marcasite-type copper diselenide, -0.8% equibiaxial strain in (001) / PET-MAD-S 1.6 (machine-learned potential) / E(ε) − E(0): 0.948 meV atom⁻¹ / mean in-plane stress (negative in compression): -0.983 GPa
Ba2ZrPbO6 [P4/mmm], +3% uniaxial strain along [001] / GGA-PBEsol / E(ε) − E(0): 8.841 meV atom⁻¹ / tension-positive uniaxial stress: 6.226 GPa